Calculated properties

one hafnium atom on an unsupported, defect-free monolayer of 1T-PtS₂, at the transition state for passing through | r2SCAN+rVV10 | ΔE_def(sheet) 7.71 eV
one iron atom on an unsupported 1H-phase NbS₂ monolayer with one sulfur vacancy on the upper side, at the transition state for passing through | rev-vdW-DF2 | ΔE_def(sheet) 2.01 eV
single Mg atom on suspended h-BN monolayer containing one Stone-Wales (5-7-7-5) defect, at the transition state for passing through | r2SCAN+rVV10 (remark: the atom heals the defect) | ΔE_def(sheet) 1.46 eV
lone bismuth atom on a free-standing one-layer 1T-PtS₂ membrane with two S vacancies, one in each face and as near each other as possible, at the transition state for passing through | r2SCAN+rVV10 | ΔE_def(sheet) 3.51 eV
single W atom on unsupported pristine monolayer hexagonal BN at 6% equibiaxial tensile strain, at the transition state for passing through | r2SCAN+rVV10 | ΔE_def(sheet) 9.82 eV
one Nb atom on a freestanding ML h-BN membrane with a single B-site vacancy (V_B), at the transition state for passing through | r2SCAN+rVV10 | ΔE_def(sheet) 1.30 eV
single Mo atom on free-standing monolayer 1H-WSe₂ with a V_WSe3 vacancy complex (one W and three neighbouring Se, cut from the upper face), at the transition state for passing through | r2SCAN+rVV10 | ΔE_def(sheet) 1.55 eV
single Ca atom on free-standing ML h-BN with an N-rich 5-7 tilt grain boundary (N-N bonds, misorientation 21.8°), at the transition state for passing through | r2SCAN+rVV10 | ΔE_def(sheet) 9.34 eV
single Pt atom on freestanding pristine monolayer 1H-MoS₂, at the transition state for passing through | r2SCAN+rVV10 | ΔE_def(sheet) 7.44 eV
one strontium atom on a suspended hexagonal BN single layer containing a double vacancy, at the transition state for passing through | r2SCAN+rVV10 | ΔE_def(sheet) 2.85 eV
Sc adatom on a free-standing 1H-WSe₂ monolayer with a V_Se2 column vacancy (top and bottom Se of the same column missing), at the transition state for passing through | r2SCAN+rVV10 | ΔE_def(sheet) 4.16 eV
one Mo atom on defective free-standing monolayer 1H-MoS₂ (a single V_S in the upper face) under 2% biaxial tension, at the transition state for passing through | r2SCAN+rVV10 (remark: the top is a crossing of two electronic states) | ΔE_def(sheet) 2.99 eV